Calculated properties

Rb2Mo2O7 (space group P-3m1), (01-11) surface by r2SCAN → surface energy σ 0.20 J/m^2
NiGaSi (space group F-43m), spin-orbit: if heavy by r2SCAN → r2SCAN resistivity of a square wire of width 8 nm at room temperature, including any spin-orbit correction 16.2 μΩ-cm
SrLiO (space group No. 129), (1 1 2) surface by r2SCAN (remark: perhaps lowered by a distortion) → surface energy σ 0.55 J/m^2
Al3MgSiAs5 (space group No. 1), temperature: 300 by Boltzmann equation in PET-MAD, on a structure that the potential relaxed and DFT didn't → relative coherence contribution to the lattice thermal conductivity at room temperature (BTE, machine-learned potential) 0.23 %, four-phonon scattering fraction for heat-carrying phonons at room temperature (BTE, MLIP) 9.8 %, Λ50 at room temperature (phonon BTE, MLIP) 299.9 nm, phonon thermal conductivity along a at room temperature from the BTE with MLIP force constants 34.26 W/m-K, MLIP-BTE κl ∥ b at room temperature 33.89 W/m-K, κph ∥ c (300 K, BTE, ML potential) 33.31 W/m-K
ZnBe5As2Se3 (space group No. 20) by TASK → computed energy band gap 1.89 eV
Ta3W2B12 (space group R-3m), compare: mixture by BEEF-vdW → formation energy calculated with the BEEF-vdW functional -0.494 eV atom⁻¹, σ(ΔEf) over the BEEF-vdW ensemble 0.092 eV atom⁻¹, spread of ΔE = E − E(competing-phase mixture) 21 meV per atom, fraction of the ensemble in which it is lower in energy than the mixture of competing phases 4 %
YLa2Po3 (space group No. 164) by r2SCAN → width of the spectral range with hyperbolic behavior 0.00 eV, CIE 1976 a,b chroma 18, lightness L* 48, a* (+ red, − green) 18, CIE 1976 colour parameter b* -3, minimum plasma energy over polarizations 4.29 eV
VCrN2 (space group No. 164), (20-21) surface by r2SCAN → surface energy σ 2.35 J/m^2